Crystal & Space group & Method & Remark & Energy of mixing from Cs3BO3 and Cs3BS3 in the P63/m structure [meV/atom] \\
\hline
Cs$_{6}$B$_{2}$SO$_{5}$ & Pm, no. 6 & HSE06 & doubtful: it includes the strain energy of another functional's geometry & 1.202 \\